First-principles data

AlN, vacant nitrogen site adjacent to carbon replacing nitrogen (VN–CN), charge +1, spin 1/2, about Cs symmetry, nucleus: Al with 2 N at 1.84 Å and 1 C at 1.85 Å, 3.47 Å from the atom with the most spin by DD-PBE0 on HSE06 geometries (remark: the isotropic part lacks core polarization) -> ²⁷Al Fermi contact coupling A_iso -21.6 MHz, b(²⁷Al) = (A∥ − A_iso)/2 3.87 MHz
α-Al₂O₃ (#167), interstitial hydrogen adjacent to carbon replacing oxygen (Hᵢ–C(O)), charge 0, spin 1/2, about C1 symmetry, nucleus: Al with 5 O at 1.83 to 2.04 Å and 1 C at 2.08 Å, 2.08 Å from the atom with the most spin by r2SCAN on HSE06 geometries (remark: the isotropic part lacks core polarization) -> ²⁷Al Fermi contact coupling A_iso 70.2 MHz, b(²⁷Al) = (A∥ − A_iso)/2 10.1 MHz